First-principles data

Crystal  Space group  System  Theory  Remark  Result  measured
SnSiO4  C2221  In substituting for Si, 1 in 4  GGA-PBE  -  lattice parameter along the a axis 7.455 angstrom; b-axis lattice constant 7.706 angstrom; length of lattice vector c 7.744 angstrom; doped-site bond distance d_avg, averaged over the 4 nearest neighbours 2.056 angstrom; relative change in volume per atom 6.170 %  -
Mg2Zn4S3Te3  Cm  Ga_Zn center (next to 1 S and 3 Te), 1/12 substitution  r²SCAN  -  lattice parameter along the a axis 7.219 angstrom; b-axis lattice constant 12.50 angstrom; length of lattice vector c 6.778 angstrom; doped-site bond distance d_avg, averaged over the 4 nearest neighbours 2.534 angstrom; relative change in volume per atom 1.110 %  -
Al2AsSb  R3m  Se substituting for Sb, 1 in 7  GGA-PBEsol  -  lattice parameter along the a axis 4.161 angstrom; length of lattice vector c 20.46 angstrom; doped-site bond distance d_avg, averaged over the 4 nearest neighbours 2.550 angstrom; relative change in volume per atom -1.814 %  -
D022-TiGa3  I4/mmm  -  GGA-PBE  -  lattice parameter along the a axis 3.800 angstrom; length of lattice vector c 8.810 angstrom; ρ 6.710 g cm⁻³; average nearest-neighbour interatomic distance 2.687 angstrom; minimum interatomic distance 2.687 angstrom  a = 3.789, c = 8.734 Å (D022)
Sn2Ge5Si  I-4  P_Si center, 1/4 substitution  GGA-PBEsol  -  lattice parameter along the a axis 5.906 angstrom; length of lattice vector c 11.58 angstrom; doped-site bond distance d_avg, averaged over the 4 nearest neighbours 2.420 angstrom; relative change in volume per atom 0.511 %  -
Ge3Si5  R3m  As_Si center (site 3 of 5), 1/20 substitution  GGA-PBEsol  -  lattice parameter along the a axis 3.917 angstrom; length of lattice vector c 38.23 angstrom; doped-site bond distance d_avg, averaged over the 4 nearest neighbours 2.474 angstrom; relative change in volume per atom 0.265 %  -
BaSrHfTiO6  F-43m  F_O center, 1/24 substitution  GGA-PBE  -  lattice parameter along the a axis 8.178 angstrom; doped-site bond distance d_avg, averaged over the 2 nearest neighbours 2.161 angstrom; relative change in volume per atom 0.699 %  -
nickeline (NiAs)  -  -  GGA-PBE  -  lattice parameter along the a axis 3.656 angstrom; length of lattice vector c 5.055 angstrom; ρ 7.586 g cm⁻³; average nearest-neighbour interatomic distance 2.460 angstrom; minimum interatomic distance 2.460 angstrom  a = 3.61, c = 5.02 Å (NiAs type), density = 7.57 g/cm³ (niccolite, 273 K)
Cd3Se2Te  P3m1  S_Se center (site 1 of 2), 1/18 substitution  r²SCAN  -  lattice parameter along the a axis 4.431 angstrom; length of lattice vector c 10.86 angstrom; doped-site bond distance d_avg, averaged over the 4 nearest neighbours 2.594 angstrom; relative change in volume per atom -0.432 %  -
CsNiCl3-type CsCdBr3  -  In_Cd center, 1/6 substitution  GGA-PBEsol  -  lattice parameter along the a axis 7.632 angstrom; length of lattice vector c 6.755 angstrom; doped-site bond distance d_avg, averaged over the 6 nearest neighbours 2.875 angstrom; relative change in volume per atom 1.116 %  -
PtSeTe  P3m1  S_Se center, 1/9 substitution  PBE+D3(BJ)  -  lattice parameter along the a axis 3.914 angstrom; length of lattice vector c 4.885 angstrom; doped-site bond distance d_avg, averaged over the 3 nearest neighbours 2.495 angstrom; relative change in volume per atom -0.739 %  -
WSe2  P6_3/mmc  substitutional vanadium on the W site, -4.5% biaxial strain in the (0001) plane, 1/8 doping  PBE+D3(BJ)  -  lattice parameter along the a axis 3.133 angstrom; length of lattice vector c 12.93 angstrom; doped-site bond distance d_avg, averaged over the 6 nearest neighbours 2.457 angstrom; relative change in volume per atom -0.707 %  -
zircon (ZrSiO4)  -  -  GGA-PBEsol  doubtful  lattice parameter along the a axis 6.616 angstrom  a = 6.616 Å (zircon, X-ray diffraction)
Mg2SnSiN4  I-4  B substituting for Si, 1 in 4  GGA-PBE  -  lattice parameter along the a axis 4.723 angstrom; length of lattice vector c 8.785 angstrom; doped-site bond distance d_avg, averaged over the 4 nearest neighbours 1.616 angstrom; relative change in volume per atom -1.797 %  -
TaC  I4/mmm  -1.6% biaxial strain in the (001) plane  GGA-PBE  -  lattice parameter along the a axis 3.116 angstrom; length of lattice vector c 4.498 angstrom  -
CaCu5-type YNi5  -  Fe_Ni center (6-fold site), dopant: Fe, 10%  GGA-PBEsol  -  lattice parameter along the a axis 4.831 angstrom; length of lattice vector c 3.899 angstrom; doped-site bond distance d_avg, averaged over the 6 nearest neighbours 2.390 angstrom; relative change in volume per atom 0.942 %  -
MnP-type PtSi  -  -  GGA-PBE  -  lattice parameter along the a axis 5.652 angstrom; b-axis lattice constant 3.630 angstrom; length of lattice vector c 5.992 angstrom; ρ 12.06 g cm⁻³; average nearest-neighbour interatomic distance 2.439 angstrom; minimum interatomic distance 2.439 angstrom  a = 5.93 Å (oP8, on the paper's own axes), density = 12.4 g/cm³ (300 K)
Cs6O2ICl  P-6m2  -  GGA-PBE  -  lattice parameter along the a axis 8.096 angstrom; length of lattice vector c 7.257 angstrom; ρ 3.998 g cm⁻³; average nearest-neighbour interatomic distance 3.077 angstrom; minimum interatomic distance 2.832 angstrom  -
LaSc2RuO6  R3  P_O center (3-fold site), 1/24 substitution  GGA-PBEsol  -  lattice parameter along the a axis 5.487 angstrom; length of lattice vector c 14.79 angstrom; doped-site bond distance d_avg, averaged over the 3 nearest neighbours 2.462 angstrom; relative change in volume per atom 3.393 %  -
Ga3NPAs  P3m1  Si substituting for P, 1 in 4  DFT-LDA  -  lattice parameter along the a axis 3.640 angstrom; length of lattice vector c 9.143 angstrom; doped-site bond distance d_avg, averaged over the 4 nearest neighbours 2.312 angstrom; relative change in volume per atom 0.247 %  -
SnGeSb4Te8  -  two-dimensional crystal  DFT-LDA  -  lattice parameter along the a axis 4.200 angstrom; b-axis lattice constant 7.292 angstrom; z_max − z_min of the atomic positions 11.00 angstrom  -
Cd3ZnSeTe3  R3m  Cu_Cd center (site 3 of 3), 1/12 substitution  GGA-PBE  -  lattice parameter along the a axis 4.466 angstrom; length of lattice vector c 44.22 angstrom; doped-site bond distance d_avg, averaged over the 4 nearest neighbours 2.606 angstrom; relative change in volume per atom -2.273 %  -
NbAs  I4_1md  -  GGA-PBEsol  -  lattice parameter along the a axis 3.445 angstrom; length of lattice vector c 11.59 angstrom; ρ 8.105 g cm⁻³; average nearest-neighbour interatomic distance 2.605 angstrom; minimum interatomic distance 2.605 angstrom  a = 3.452, c = 11.68 Å (NbAs type), density = 7.93 g/cm³ (tetragonal)
Sc2ZnO4  R3m  -  GGA-PBE  -  lattice parameter along the a axis 3.400 angstrom; length of lattice vector c 26.46 angstrom  -